KNaSi2O5 [P21/c] | DFT-r2SCAN | mean net atomic charge of K from Bader analysis: 0.88 e | mean net atomic charge of Na from Bader analysis: 0.89 e | mean net atomic charge of Si from Bader analysis: 3.32 e | mean net atomic charge of O from Bader analysis: -1.68 e
AgZnSe2O8 [C2/m] | DFT-r2SCAN | main component Vzz of the EFG tensor at Ag: 14.3 ×10²¹ V/m² | quadrupole asymmetry parameter for silver: 0.33 | main component Vzz of the EFG tensor at Zn: -3.50 ×10²¹ V/m² | quadrupole asymmetry parameter for zinc: 0.24 | magnitude of the Zn quadrupole coupling constant: 10.3 MHz | frequency of the uppermost Zn NQR line: 3.07 MHz
ScAuAs2O7 [C2] | DFT-r2SCAN | energy spacing of the two uppermost valence bands: 0.32 eV
HfFe2Ba3O9 [P-3m1] | r²SCAN+U (remark: metallic, and in good metals electrons carry most of the heat) | ratio of bulk to shear moduli (K/G): 1.65 | longitudinal sound velocity: 6.18 km s⁻¹ | transverse wave speed cT: 3.58 km s⁻¹ | vm: 3.98 km s⁻¹ | ΘD: 502 K | minimum lattice thermal conductivity: 1.3 W m⁻¹ K⁻¹
V2Hf3Ge3 [P6_3/mcm] | DFT-r2SCAN | magnetization M: 0.00 μB per atom
YCuOS [Pmmn] | DFT-r2SCAN | shortest Y–O distance: 2.21 Å | shortest Cu–S distance: 2.37 Å
PbCu2Te2O6Cl2 [P2_1] | DFT-r2SCAN | electron effective mass mn* (density of states): 5.5 m0 | 300 K effective density of conduction-band states NC: 3.2e+20 cm^-3 | gap to the next-higher conduction band in the same spin channel: 0.00 eV | hole eff. mass: 32 m0 | valence-band density-of-states effective mass: 11 m0 | effective density of states for holes at T = 300 K: 9.5e+20 cm^-3
CrRb2BrCl3 [Aea2] | DFT-HSE06 | largest magnitude of the magnetisation integrated over one Cr-centred atomic sphere: 3.46 μ_B
SnGa6In8 [R-3] | DFT-r2SCAN | average atomic basin volume of indium from Bader analysis: 25.4 Å3 | average atomic basin volume of gallium from Bader analysis: 21.1 Å3 | average atomic basin volume of tin from Bader analysis: 28.4 Å3
SnAl3Ag4La2 [P-4m2] | DFT-r2SCAN | V/N: 22.1 Å3/atom
CaYRhGa [Amm2] | DFT-r2SCAN | calculated VBM–CBM gap: 0.00 eV
Zn2PdLa3 [P4/mmm] | DFT-r2SCAN | Re(ε) at 633 nm: -4.3 | imaginary part of the dielectric function at 633 nm: 18
LaBi3S6 [P21/m] | r²SCAN+rVV10 | electron effective mass along [010]: 0.61 m0 | electron effective mass m* parallel to the reciprocal axis a*: 0.98 m0 | c-axis electron effective mass: 3.7 m0
Ti4FeSi [P4/mcc] | DFT-r2SCAN | g(EF): 0.65 per eV per atom
Zn5Au6Pd [Cmmm] | DFT-r2SCAN | absorption cross section per unit volume of a small sphere in water from 400 to 700 nm: 21 μm²/μm³ | absorption cross section per unit volume of a small sphere in water from 700 to 1350 nm: 1.9 μm²/μm³
Ni5VO10B2 [Pmc2_1] | r²SCAN+U | mean net atomic charge of Ni from Bader analysis: 1.36 e | mean net atomic charge of V from Bader analysis: 2.09 e | mean net atomic charge of B from Bader analysis: 2.41 e | mean net atomic charge of O from Bader analysis: -1.37 e
SrCaMnNbO6 [I-4m2] | r²SCAN+U | main component Vzz of the EFG tensor at Sr: 1.17 ×10²¹ V/m² | quadrupole asymmetry parameter for strontium: 0.00 | magnitude of the Sr quadrupole coupling constant: 8.60 MHz | frequency of the uppermost Sr NQR line: 1.43 MHz | main component Vzz of the EFG tensor at Ca: 0.45 ×10²¹ V/m² | quadrupole asymmetry parameter for calcium: 0.00
TcAgNaF6 [P-31c] | DFT-r2SCAN | E_form: -2.35 eV atom⁻¹
C8H8EuNO9 [P-1] | r²SCAN+rVV10 | europium 4f occupation number per atom: 6.2 | occupied Eu 4f band center relative to the valence band maximum: -0.99 eV | carbon 2p occupation number per atom: 2.5 | occupied C 2p band center relative to the valence band maximum: -5.38 eV | oxygen 2p occupation number per atom: 4.7 | occupied O 2p band center relative to the valence band maximum: -3.24 eV
Li2CuCoF6 [P21/c] | r²SCAN+U | shortest Cu–F distance: 1.89 Å | shortest Li–F distance: 1.89 Å | shortest Co–F distance: 2.02 Å
Cs2MnICl6 [I4/mmm] | r²SCAN+U+rVV10 | magnetization M: 0.00 μB per atom
PuNiBaS4 [P-1] | DFT-r2SCAN | E_form: -1.59 eV atom⁻¹
Ni2Y2Si2C [C2/m] | DFT-r2SCAN | E_form: -0.67 eV atom⁻¹
UY2As3 [I4/mmm] | DFT-r2SCAN | average atomic basin volume of yttrium from Bader analysis: 15.8 Å3 | average atomic basin volume of uranium from Bader analysis: 22.0 Å3 | average atomic basin volume of arsenic from Bader analysis: 32.0 Å3
Zn4CuSc5 [P4/mmm] | DFT-r2SCAN | E_form: -0.38 eV atom⁻¹
NH4CuPO4·H2O [Pmn2_1] | r²SCAN+rVV10 | calculated VBM–CBM gap: 0.34 eV
Y3Si2 [P4/mbm] | DFT-r2SCAN | V/N: 23.9 Å3/atom
BAsSe4 [I-4] | r²SCAN+rVV10 | elastic stiffness constant C16: -1.1 GPa
Ga2Mg2Se4S [P-3m1] | r²SCAN+rVV10 | ratio of bulk to shear moduli (K/G): 1.79 | longitudinal sound velocity: 4.05 km s⁻¹ | transverse wave speed cT: 2.29 km s⁻¹ | vm: 2.55 km s⁻¹ | ΘD: 269 K | minimum lattice thermal conductivity: 0.60 W m⁻¹ K⁻¹
L12 NbZn3 [Pm-3m] | DFT-r2SCAN | niobium 4d occupation number per atom: 5.3 | occupied Nb 4d band centre relative to EF: -1.66 eV | zinc 3d occupation number per atom: 9.9 | occupied Zn 3d band centre relative to EF: -7.09 eV
TiBaP2S8 [P-3] | DFT-r2SCAN | E_form: -0.95 eV atom⁻¹
Zn2Pt2ZrSr [P-3m1] | DFT-r2SCAN | V/N: 20.7 Å3/atom